With PBEsol, we obtain for MoMn5Ir2 (space group Amm2) (-1.6% biaxial strain in the (010) plane) a cell parameter a of 4.027 Å, a cell parameter along the b axis of 5.287 Å, a c-axis length of 8.852 Å, a calculated density of 13.31 g/cm^3, a ⟨d$_{NN}$⟩ of 2.458 Å and a shortest Mn–neighbor distance in the first coordination shell of 2.420 Å.
Calculations on hexagonal C$_{2}$SiTi (space group P6$_{3}$mc, No. 186) (-2% isotropic strain within the (0001) plane) with PBE yield a cell parameter a of 3.173 Å, a c-axis length of 10.60 Å, a calculated density of 3.593 g/cm^3, a ⟨d$_{NN}$⟩ of 1.917 Å, a shortest C–neighbor distance in the first coordination shell of 1.890 Å and a distance from C to its farthest first-shell neighbor of 2.121 Å.
With PBE, we obtain for orthorhombic ordered Ga$_{0.75}$Al$_{0.25}$P$_{0.5}$As$_{0.5}$ (space group Amm2, No. 38) (-1.2% uniaxial deformation along [010]) a cell parameter a of 3.977 Å, a cell parameter along the b axis of 7.854 Å, a c-axis length of 11.30 Å, a calculated density of 4.214 g/cm^3, a ⟨d$_{NN}$⟩ of 2.411 Å and a shortest Al–neighbor distance in the first coordination shell of 2.397 Å.
Calculations on ZnIn2SnO6 (space group P-6m2) (at 1.5 GPa) with PBE yield a cell parameter a of 3.539 Å, a c-axis length of 12.00 Å, a calculated density of 6.503 g/cm^3, a ⟨d$_{NN}$⟩ of 2.056 Å, a shortest Sn–neighbor distance in the first coordination shell of 1.986 Å and a distance from Sn to its farthest first-shell neighbor of 2.043 Å.
Calculations on monoclinic Se$_{2}$Si (space group C2, No. 5) (-2% isotropic strain within the (001) plane) with PBEsol yield a cell parameter a of 8.524 Å, a cell parameter along the b axis of 9.873 Å, a c-axis length of 8.665 Å, a calculated density of 3.470 g/cm^3, a ⟨d$_{NN}$⟩ of 2.285 Å and a shortest Si–neighbor distance in the first coordination shell of 2.270 Å. When unstrained Se2Si (Ibam) is measured, the density is 3.65 g/cm³.
Calculations on tetragonal ordered Mo$_{0.5}$W$_{0.5}$O$_{3}$ (space group P4mm, No. 99) with PBE yield a cell parameter a of 5.314 Å, a calculated density of 5.382 g/cm^3 and a ⟨d$_{NN}$⟩ of 1.815 Å.
Calculations on orthorhombic tantalum tungsten carbide Ta$_{3}$W$_{2}$C$_{5}$ (space group Immm, No. 71) (+1% isotropic strain within the (001) plane) with PBE yield a cell parameter a of 3.158 Å, a cell parameter along the b axis of 4.478 Å, a c-axis length of 15.63 Å, a calculated density of 14.59 g/cm^3, a ⟨d$_{NN}$⟩ of 2.215 Å and a shortest W–neighbor distance in the first coordination shell of 2.206 Å.
Calculations on tetragonal strontium iridium nickel oxide Sr$_{2}$IrNiO$_{6}$ (space group I4/m, No. 87) (at 8 gigapascals) with PBE yield a cell parameter a of 5.451 Å, a c-axis length of 7.925 Å, a calculated density of 7.364 g/cm^3, a ⟨d$_{NN}$⟩ of 2.064 Å, a shortest Ni–neighbor distance in the first coordination shell of 1.979 Å and a distance from Ni to its farthest first-shell neighbor of 2.011 Å.